DFT results

Q: What does r²SCAN+U give for PuTlCs2Br6 (Pmmn)?
A: The volume is 44.6 Å³ per atom.

Q: What does DFT-r2SCAN give for Ga4Mg2Ba (Immm)?
A: The volume is 23.9 Å³ per atom.

Q: What does DFT-r2SCAN give for Pd2ZnKF8 (P-1)?
A: The volume is 14.7 Å³ per atom.

Q: What does DFT-r2SCAN give for BiInHf6 (Pm-3)?
A: The volume is 22.0 Å³ per atom.